Simulation summary

compound & case & functional & remark & kt² [%] \\
\hline
wurtzite-type GaN with magnesium substituted on 25% and niobium on 12.5% of the cation sites & σ = 0, single SQS configuration, Ga30Mg12Nb6N48 & DFT (PBEsol) & not checked against measurements & 5.2 \\
wurtzite-type AlN with magnesium substituted on 16.7% and silicon on 16.7% of the cation sites & (0001)-oriented film at -1% biaxial strain, single Al32Mg8Si8N48 special quasirandom structure & DFT-LDA & the same calculation in r2SCAN+rVV10 missed its lab check & 5.9 \\
wurtzite-type AlN & (0001) film, ε_xx = ε_yy = +1% & DFT-LDA & the same calculation in r2SCAN+rVV10 missed its lab check & 10.4 \\
wurtzite AlN doped with 66.7% Ga on the cation sites & σ = 0, single SQS configuration, Ga32Al16N48 & r²SCAN+rVV10 & this method missed its lab check & 2.5 \\
wurtzite-type Al0.67Sc0.33N with magnesium substituted on 2.08% and hafnium on 2.08% of the cation sites & σ = 0, single SQS configuration, Al30Sc16HfMgN48 & hybrid DFT (HSE06) & the same calculation in r2SCAN+rVV10 missed its lab check & 22.9 \\
wurtzite-type GaN with lithium substituted on 2.08% and hafnium on 4.17% of the cation sites & σ = 0, single SQS configuration, Ga45Hf2LiN48 & DFT (PBEsol) & not checked against measurements & 2.1 \\
wurtzite AlN with Mg on 33.3% of the cation sites and Ta on 16.7% of the cation sites & stress-free, one quasi-random Al24Mg16Ta8N48 cell & hybrid DFT (HSE06) & the same calculation in r2SCAN+rVV10 missed its lab check; functionals disagree widely & 35.5 \\
wurtzite GaN with Gd on 16.7% of the cation sites & (0001) film at 0% biaxial strain, one quasi-random Ga40Gd8N48 cell & DFT-LDA & not checked against measurements & 4.7 \\
wurtzite AlN doped with 8.33% La on the cation sites & (0001)-oriented film at -1% biaxial strain, single Al44La4N48 special quasirandom structure & r²SCAN+rVV10 & this method missed its lab check & 4.7 \\
wurtzite GaN:Zn (18.8% of cation sites) with compensating N vacancies (6.25% of N sites) & σ = 0, single SQS configuration, Ga39Zn9N45 & hybrid DFT (HSE06) & not checked against measurements & 2.3 \\
wurtzite Al0.83Sc0.17N with Gd on 16.7% of the cation sites & stress-free, one quasi-random Al32Sc8Gd8N48 cell & DFT-LDA & the same calculation in r2SCAN+rVV10 missed its lab check & 16.8 \\
wurtzite AlN doped with 29.2% Sc on the cation sites & σ = 0, single SQS configuration, Al34Sc14N48 & DFT-LDA & the same calculation in r2SCAN+rVV10 missed its lab check & 21.4 \\
wurtzite GaN doped with 4.17% B on the cation sites & (0001)-oriented film at -1% biaxial strain, single Ga46B2N48 special quasirandom structure & DFT (r2SCAN) & not checked against measurements & 0.7 \\
wurtzite Al0.67Sc0.33N doped with 16.7% La on the cation sites & (0001)-oriented film at +1% biaxial strain, single Al24Sc16La8N48 special quasirandom structure & DFT (r2SCAN) & the same calculation in r2SCAN+rVV10 missed its lab check & 14.3 \\
wurtzite GaN with Sc on 4.17% of the cation sites & stress-free, one quasi-random Ga46Sc2N48 cell & DFT-LDA & not checked against measurements & 2.1 \\
wurtzite Al0.67Sc0.33N:Mg (6.25% of cation sites) with compensating N vacancies (2.08% of N sites) & σ = 0, single SQS configuration, Al29Sc16Mg3N47 & hybrid DFT (HSE06) & the same calculation in r2SCAN+rVV10 missed its lab check & 25.2 \\